Relaxed structures from a DFT study of the etch step (*O)3SiF + Cl2(g) → (*O)2SiClF + *OCl (Cl2 breaking the Si-O back bond) on α-cristobalite SiO2(101) with 4.9 single silanols per nm²

They can include metastable forms, forms that only their symmetry keeps from distorting, and reference structures, such as a clean host or a free molecule. Many lattices were held, and may come from another functional. Learned potentials proposed many of the starting structures, and made any amorphous part.

A slab (2 Cl, 1 F, 15 H, 63 O and 32 Si atoms), relaxed in r2SCAN+rVV10 with the first 40 atoms held:
113
Lattice="12.8567 0 0 -2.0524 12.6918 0 0 0 22.5" pbc="T T F"
H 7.08 2.814 6
H 3.353 5.987 6
H -0.375 9.16 6
H 8.755 12.333 6
H 1.73 0.184 6.474
H 10.859 3.357 6.474
H 7.132 6.53 6.474
H 3.405 9.703 6.474
O 5.86 1.102 7.332
O 2.133 4.275 7.332
O 11.262 7.448 7.332
O 7.535 10.621 7.332
Si 6.589 2.542 7.355
Si 2.862 5.715 7.355
Si -0.866 8.888 7.355
Si 8.264 12.061 7.355
Si 2.254 0.295 7.843
O 9.267 0.518 7.774
Si 11.383 3.467 7.843
O 5.539 3.691 7.774
Si 7.656 6.64 7.843
O 1.812 6.864 7.774
Si 3.929 9.813 7.843
O 10.941 10.037 7.774
O 0 2.816 7.898
O 9.129 5.989 7.898
O 5.402 9.162 7.898
O 1.675 12.335 7.898
Si 5.232 0.017 8.345
O 2.383 1.84 8.29
Si 1.505 3.19 8.345
O 11.512 5.013 8.29
Si 10.634 6.363 8.345
O 7.785 8.186 8.29
Si 6.907 9.536 8.345
O 4.058 11.358 8.29
O 7.806 2.577 8.414
O 4.078 5.75 8.414
O 0.351 8.923 8.414
O 9.481 12.096 8.414
Si 9.105 1.719 8.845
Si 5.377 4.894 8.847
Si 10.778 11.237 8.849
O 10.407 2.674 8.869
O 6.682 5.846 8.868
Si 1.65 8.067 8.852
O 2.955 9.02 8.866
O -0.773 12.191 8.865
O 5.28 0.645 9.833
O 1.536 3.811 9.838
O 10.649 7.003 9.826
O 6.945 10.173 9.826
O 8.902 1.121 10.334
O 5.176 4.311 10.341
O 10.557 10.658 10.337
O 1.453 7.503 10.351
Si 4.652 0.361 11.287
O 0.155 2.126 11.293
Si 0.923 3.55 11.308
O 9.303 5.33 11.315
Si 10.068 6.76 11.312
O 5.586 8.474 11.285
Si 6.359 9.894 11.297
O 1.837 11.631 11.261
O 3.624 1.549 11.656
O -0.083 4.748 11.689
O 9.037 7.939 11.693
O 5.311 11.075 11.668
Si 9.474 1.308 11.834
Si 5.743 4.482 11.846
Si -1.717 10.826 11.838
Si 2.011 7.664 11.863
O -0.249 10.163 11.926
O 10.928 0.636 11.989
O 7.213 3.829 11.979
O 3.492 7.029 11.979
O 9.601 2.864 12.234
O -1.563 12.387 12.241
Si 8.739 4.228 12.344
O 5.873 6.032 12.276
O 2.138 9.216 12.309
O 5.831 0.376 12.402
Si 12.45 1.039 12.361
O 2.113 3.529 12.411
O 11.28 6.781 12.372
Si 5.016 7.397 12.356
O 7.535 9.945 12.393
Si 1.256 10.571 12.35
Si 5.12 12.251 12.747
O 8.432 0.563 12.838
Si 3.452 2.706 12.775
O 4.733 3.691 12.836
Si -0.281 5.915 12.806
Si 8.854 9.097 12.822
O 10.142 10.068 12.85
O 1.027 6.86 12.852
O 8.917 4.866 13.833
O 1.382 11.175 13.847
O 12.461 1.635 13.866
O 5.226 7.95 13.872
H 1.098 12.078 14.022
H 4.78 8.76 14.138
H 0.419 1.999 14.226
O 3.241 1.978 14.219
F 4.956 11.597 14.176
O -0.487 5.297 14.286
O 8.674 8.5 14.31
H 11.462 5.076 14.519
H 7.832 8.076 14.504
H 8.579 4.342 14.565
H 3.824 2.245 14.937
Cl 7.185 2.139 15.016
Cl 5.895 3.105 16.195

A slab (2 Cl, 1 F, 15 H, 63 O and 32 Si atoms), relaxed in r2SCAN+rVV10 with the first 40 atoms held:
113
Lattice="12.8567 0 0 -2.0524 12.6918 0 0 0 22.5" pbc="T T F"
H 7.08 2.814 6
H 3.353 5.987 6
H -0.375 9.16 6
H 8.755 12.333 6
H 1.73 0.184 6.474
H 10.859 3.357 6.474
H 7.132 6.53 6.474
H 3.405 9.703 6.474
O 5.86 1.102 7.332
O 2.133 4.275 7.332
O 11.262 7.448 7.332
O 7.535 10.621 7.332
Si 6.589 2.542 7.355
Si 2.862 5.715 7.355
Si -0.866 8.888 7.355
Si 8.264 12.061 7.355
Si 2.254 0.295 7.843
O 9.267 0.518 7.774
Si 11.383 3.467 7.843
O 5.539 3.691 7.774
Si 7.656 6.64 7.843
O 1.812 6.864 7.774
Si 3.929 9.813 7.843
O 10.941 10.037 7.774
O 0 2.816 7.898
O 9.129 5.989 7.898
O 5.402 9.162 7.898
O 1.675 12.335 7.898
Si 5.232 0.017 8.345
O 2.383 1.84 8.29
Si 1.505 3.19 8.345
O 11.512 5.013 8.29
Si 10.634 6.363 8.345
O 7.785 8.186 8.29
Si 6.907 9.536 8.345
O 4.058 11.358 8.29
O 7.806 2.577 8.414
O 4.078 5.75 8.414
O 0.351 8.923 8.414
O 9.481 12.096 8.414
Si 5.372 4.891 8.841
Si 9.103 1.718 8.864
O 10.408 2.672 8.864
O 6.678 5.844 8.867
Si 1.651 8.065 8.858
O 2.957 9.019 8.867
Si 10.778 11.239 8.852
O -0.769 12.187 8.867
O 5.298 0.642 9.844
O 1.522 3.827 9.822
O 10.698 7.032 9.81
O 6.93 10.145 9.835
O 5.1 4.277 10.304
O 8.914 1.169 10.38
O 1.463 7.508 10.364
O 10.551 10.687 10.353
O 0.028 2.161 11.22
Si 0.825 3.573 11.249
O 9.167 5.415 11.152
Si 10.011 6.793 11.244
Si 4.641 0.475 11.304
Si 6.363 9.818 11.297
O 5.667 8.369 11.4
O 1.993 11.671 11.408
O 3.453 1.564 11.503
O 5.193 10.979 11.51
O -0.194 4.779 11.567
O 9.021 8.02 11.58
Si 5.638 4.416 11.819
Si 9.389 1.451 11.906
O 7.15 3.841 11.869
Si 1.944 7.666 11.906
Si 11.092 10.902 11.866
O -0.257 10.353 11.97
O 3.434 7.077 12.093
O 10.821 0.777 12.199
O 9.577 3.034 12.198
Si 8.637 4.348 12.251
O 5.774 5.945 12.281
O -1.7 12.461 12.279
Si 12.38 1.146 12.39
O 1.984 3.585 12.382
O 11.151 6.762 12.392
O 2.011 9.212 12.368
O 7.537 10.017 12.379
Si 1.261 10.635 12.42
O 5.701 0.822 12.491
Si 4.984 7.335 12.46
Si 3.283 2.671 12.685
Si -0.395 5.877 12.745
O 4.601 3.608 12.762
O 0.9 6.844 12.83
Si 8.825 9.111 12.764
O 8.302 0.821 12.94
O 10.123 10.073 12.864
Cl 4.671 10.776 13.105
Si 6.851 1.079 13.581
O 8.722 5.063 13.717
O -0.218 1.861 13.834
O 1.271 11.303 13.913
O 5.106 7.838 13.991
O 2.944 1.925 14.095
F 6.812 2.562 14.121
H 3.25 1.017 14.217
H 0.693 1.808 14.162
H 9.52 4.863 14.223
O -0.725 5.137 14.152
H 8.739 7.44 14.243
O 8.471 8.363 14.161
H -0.412 4.23 14.263
H 5.994 8.016 14.326
H 1.996 11.066 14.499
Cl 6.477 0.105 15.342

A slab (2 Cl, 1 F, 15 H, 63 O and 32 Si atoms), relaxed in r2SCAN+rVV10 with the first 40 atoms held:
113
Lattice="12.8567 0 0 -2.0524 12.6918 0 0 0 22.5" pbc="T T F"
H 7.08 2.814 6
H 3.353 5.987 6
H -0.375 9.16 6
H 8.755 12.333 6
H 1.73 0.184 6.474
H 10.859 3.357 6.474
H 7.132 6.53 6.474
H 3.405 9.703 6.474
O 5.86 1.102 7.332
O 2.133 4.275 7.332
O 11.262 7.448 7.332
O 7.535 10.621 7.332
Si 6.589 2.542 7.355
Si 2.862 5.715 7.355
Si -0.866 8.888 7.355
Si 8.264 12.061 7.355
Si 2.254 0.295 7.843
O 9.267 0.518 7.774
Si 11.383 3.467 7.843
O 5.539 3.691 7.774
Si 7.656 6.64 7.843
O 1.812 6.864 7.774
Si 3.929 9.813 7.843
O 10.941 10.037 7.774
O 0 2.816 7.898
O 9.129 5.989 7.898
O 5.402 9.162 7.898
O 1.675 12.335 7.898
Si 5.232 0.017 8.345
O 2.383 1.84 8.29
Si 1.505 3.19 8.345
O 11.512 5.013 8.29
Si 10.634 6.363 8.345
O 7.785 8.186 8.29
Si 6.907 9.536 8.345
O 4.058 11.358 8.29
O 7.806 2.577 8.414
O 4.078 5.75 8.414
O 0.351 8.923 8.414
O 9.481 12.096 8.414
Si 5.372 4.891 8.841
Si 10.778 11.24 8.847
Si 9.103 1.716 8.863
O 10.407 2.671 8.863
O 6.677 5.844 8.868
Si 1.65 8.065 8.856
O 2.955 9.021 8.867
O -0.768 12.186 8.868
O 1.532 3.831 9.82
O 10.678 7.036 9.811
O 6.945 10.144 9.838
O 5.297 0.627 9.851
O 5.099 4.275 10.303
O 10.543 10.684 10.343
O 8.921 1.149 10.372
O 1.462 7.502 10.36
O 0.049 2.15 11.203
Si 0.838 3.565 11.246
O 9.192 5.41 11.185
Si 4.657 0.476 11.32
Si 10.019 6.796 11.262
O 5.655 8.352 11.347
Si 6.383 9.787 11.294
O 3.465 1.559 11.513
O 5.211 10.946 11.525
O 2.009 11.674 11.457
O -0.188 4.762 11.569
O 9.028 8.016 11.626
O 7.163 3.818 11.842
Si 5.655 4.396 11.813
Si -1.751 10.899 11.844
Si 9.412 1.439 11.891
Si 1.952 7.649 11.899
O -0.253 10.31 11.928
O 3.449 7.072 12.075
O 10.845 0.757 12.176
O 9.6 3.02 12.164
Si 8.645 4.325 12.259
O 5.782 5.922 12.286
O -1.659 12.457 12.256
Si 12.403 1.133 12.37
O 1.994 3.578 12.382
O 11.186 6.768 12.382
Si 5.008 7.315 12.425
O 2.004 9.192 12.378
O 7.523 9.955 12.413
Si 1.254 10.617 12.416
O 5.728 0.829 12.494
Si 3.295 2.67 12.692
Si -0.38 5.862 12.745
O 4.618 3.596 12.762
O 0.928 6.815 12.833
Si 8.861 9.115 12.812
O 8.326 0.816 12.932
O 10.138 10.103 12.861
Cl 4.622 10.778 13.094
Si 6.883 1.092 13.582
O 8.645 4.971 13.744
O -0.205 1.849 13.816
O 1.302 11.306 13.897
O 5.306 7.78 13.952
H 0.709 1.812 14.14
O 2.95 1.937 14.106
F 6.833 2.577 14.111
H -0.475 4.2 14.243
O -0.71 5.132 14.155
H 9.499 5.127 14.164
H 5.091 8.688 14.183
H 3.353 1.08 14.287
O 8.724 8.45 14.274
H 7.979 7.857 14.422
H 0.939 10.81 14.636
Cl 6.543 0.114 15.339

A slab (2 Cl, 1 F, 15 H, 63 O and 32 Si atoms), relaxed in r2SCAN+rVV10 with the first 40 atoms held:
113
Lattice="12.8567 0 0 -2.0524 12.6918 0 0 0 22.5" pbc="T T F"
H 7.08 2.814 6
H 3.353 5.987 6
H -0.375 9.16 6
H 8.755 12.333 6
H 1.73 0.184 6.474
H 10.859 3.357 6.474
H 7.132 6.53 6.474
H 3.405 9.703 6.474
O 5.86 1.102 7.332
O 2.133 4.275 7.332
O 11.262 7.448 7.332
O 7.535 10.621 7.332
Si 6.589 2.542 7.355
Si 2.862 5.715 7.355
Si -0.866 8.888 7.355
Si 8.264 12.061 7.355
Si 2.254 0.295 7.843
O 9.267 0.518 7.774
Si 11.383 3.467 7.843
O 5.539 3.691 7.774
Si 7.656 6.64 7.843
O 1.812 6.864 7.774
Si 3.929 9.813 7.843
O 10.941 10.037 7.774
O 0 2.816 7.898
O 9.129 5.989 7.898
O 5.402 9.162 7.898
O 1.675 12.335 7.898
Si 5.232 0.017 8.345
O 2.383 1.84 8.29
Si 1.505 3.19 8.345
O 11.512 5.013 8.29
Si 10.634 6.363 8.345
O 7.785 8.186 8.29
Si 6.907 9.536 8.345
O 4.058 11.358 8.29
O 7.806 2.577 8.414
O 4.078 5.75 8.414
O 0.351 8.923 8.414
O 9.481 12.096 8.414
Si 5.375 4.893 8.837
Si 9.102 1.717 8.862
O 10.408 2.67 8.865
O 6.679 5.845 8.867
Si 1.65 8.064 8.86
O 2.955 9.02 8.866
Si 10.776 11.239 8.852
O -0.769 12.187 8.868
O 5.283 0.631 9.849
O 1.532 3.807 9.834
O 10.704 7.042 9.805
O 6.942 10.16 9.828
O 5.126 4.274 10.302
O 8.899 1.162 10.373
O 1.47 7.494 10.362
O 10.53 10.696 10.353
O 9.217 5.393 11.145
O 0.05 2.123 11.226
Si 10.032 6.787 11.242
Si 4.651 0.478 11.322
Si 0.842 3.537 11.262
Si 6.369 9.849 11.292
O 5.65 8.411 11.377
O 3.478 1.588 11.529
O 5.224 11.028 11.513
O 1.974 11.693 11.467
O -0.183 4.737 11.587
O 9.022 7.993 11.592
Si 5.686 4.456 11.803
Si 9.399 1.43 11.891
O 7.186 3.86 11.879
Si 1.955 7.655 11.904
O -0.253 10.308 11.909
Si -1.755 10.872 11.859
O 10.828 0.729 12.144
O 3.452 7.075 12.088
O 9.61 3.009 12.183
Si 8.686 4.334 12.249
O 5.825 5.992 12.228
O -1.681 12.426 12.312
Si 12.378 1.103 12.377
O 1.988 3.536 12.413
O 11.183 6.761 12.379
Si 5.001 7.361 12.439
O 1.998 9.197 12.364
O 7.548 10.013 12.375
Si 1.244 10.615 12.442
O 5.74 0.835 12.474
Si 3.349 2.709 12.693
Si -0.378 5.859 12.742
O 4.633 3.685 12.763
O 0.931 6.803 12.828
Si 8.826 9.097 12.764
O 10.135 10.043 12.861
O 8.33 0.819 12.952
Cl 4.623 10.76 13.074
Si 6.874 1.072 13.585
O 8.791 5.039 13.719
O -0.281 1.828 13.83
O 5.139 7.837 13.976
O 1.265 11.146 13.972
O 3.182 1.922 14.122
F 6.809 2.564 14.112
H 1.203 12.093 14.133
H 9.635 4.908 14.172
O -0.737 5.13 14.153
O 8.459 8.36 14.164
H 0.568 1.678 14.262
H -0.446 4.215 14.255
H 8.733 7.439 14.258
H 6.025 8.046 14.297
H 3.726 2.225 14.855
Cl 6.517 0.112 15.344

A slab (2 Cl, 1 F, 15 H, 63 O and 32 Si atoms), relaxed in r2SCAN+rVV10 with the first 40 atoms held:
113
Lattice="12.8567 0 0 -2.0524 12.6918 0 0 0 22.5" pbc="T T F"
H 7.08 2.814 6
H 3.353 5.987 6
H -0.375 9.16 6
H 8.755 12.333 6
H 1.73 0.184 6.474
H 10.859 3.357 6.474
H 7.132 6.53 6.474
H 3.405 9.703 6.474
O 5.86 1.102 7.332
O 2.133 4.275 7.332
O 11.262 7.448 7.332
O 7.535 10.621 7.332
Si 6.589 2.542 7.355
Si 2.862 5.715 7.355
Si -0.866 8.888 7.355
Si 8.264 12.061 7.355
Si 2.254 0.294 7.843
O 9.266 0.518 7.774
Si 11.383 3.467 7.843
O 5.539 3.691 7.774
Si 7.656 6.64 7.843
O 1.812 6.864 7.774
Si 3.929 9.813 7.843
O 10.942 10.037 7.774
O 0 2.816 7.898
O 9.129 5.989 7.898
O 5.402 9.162 7.898
O 1.675 12.335 7.898
Si 5.232 0.017 8.345
O 2.383 1.84 8.29
Si 1.505 3.19 8.345
O 11.512 5.013 8.29
Si 10.634 6.363 8.345
O 7.785 8.186 8.29
Si 6.907 9.536 8.345
O 4.058 11.358 8.29
O 7.806 2.577 8.414
O 4.078 5.75 8.414
O 0.351 8.923 8.414
O 9.48 12.096 8.414
Si 5.371 4.891 8.837
Si 9.103 1.718 8.862
O 10.408 2.672 8.865
O 6.678 5.841 8.868
Si 1.652 8.065 8.857
O 2.955 9.023 8.867
Si 10.776 11.239 8.852
O -0.768 12.184 8.868
O 1.517 3.831 9.821
O 10.701 7.01 9.821
O 6.951 10.149 9.834
O 5.305 0.627 9.854
O 5.088 4.252 10.286
O 8.906 1.176 10.378
O 1.479 7.5 10.359
O 10.53 10.695 10.352
O 0.037 2.141 11.2
Si 0.818 3.562 11.244
O 9.144 5.429 11.189
Si 4.656 0.475 11.32
Si 10.032 6.783 11.267
Si 6.379 9.813 11.293
O 5.704 8.352 11.374
O 1.987 11.681 11.437
O 3.47 1.566 11.505
O 5.201 10.965 11.501
O -0.217 4.75 11.575
O 9.062 8.029 11.593
Si 5.627 4.394 11.796
Si 9.385 1.464 11.899
O 7.126 3.773 11.86
Si 1.953 7.661 11.902
O -0.273 10.334 11.939
Si 11.082 10.905 11.859
O 3.456 7.106 12.099
O 10.816 0.781 12.179
O 9.56 3.044 12.211
Si 8.597 4.344 12.249
O 5.785 5.925 12.231
O -1.701 12.46 12.286
Si 12.375 1.146 12.378
O 1.973 3.571 12.377
O 11.168 6.724 12.414
Si 5.017 7.326 12.441
O 1.964 9.202 12.375
O 7.541 10.006 12.391
Si 1.239 10.634 12.412
O 5.708 0.814 12.524
Si 3.275 2.669 12.686
O 4.582 3.62 12.754
Si -0.365 5.845 12.767
O 0.921 6.825 12.817
Si 8.838 9.113 12.775
O 8.307 0.833 12.937
O 10.126 10.088 12.879
Cl 4.554 10.617 13.027
Si 6.868 0.973 13.624
O 8.654 5.113 13.686
O -0.259 1.874 13.82
O 1.3 11.344 13.884
O 5.189 7.788 13.981
H 0.655 1.903 14.141
O 2.945 1.924 14.097
H 3.267 1.023 14.22
H -0.672 4.178 14.218
O -0.522 5.131 14.206
O 8.49 8.363 14.173
H 8.845 7.472 14.284
H 6.082 8 14.281
H 8.36 4.6 14.446
H 1.004 10.834 14.643
Cl 6.736 2.696 14.723
F 4.637 12.653 14.821
